According to SevenNet-l3i5 (machine-learned potential), MoCo<sub>2</sub>Al<sub>3</sub> in P4/mmm has an elastic stiffness c44 of 112.2 GPa, a highest Gamma-point phonon wavenumber of the calculated cell of 398.7 cm^-1, a VRH Poisson's ratio of 0.339, a longitudinal sound speed in the polycrystalline material of 6.501 km s⁻¹, a transverse acoustic velocity v<sub>T</sub> in polycrystalline form of 3.205 km s⁻¹ and a Debye temperature from elastic constants of 458.5 K.

At the EAM (force field) level, Fe<sub>4</sub>Pt<sub>6</sub>CoNi in P4/mmm (1 + 1 superlattice) shows an elastic stiffness c44 of 89.56 GPa, a VRH Poisson's ratio of 0.377, a longitudinal sound speed in the polycrystalline material of 4.236 km s⁻¹, a transverse acoustic velocity v<sub>T</sub> in polycrystalline form of 1.883 km s⁻¹ and a Debye temperature from elastic constants of 270.4 K.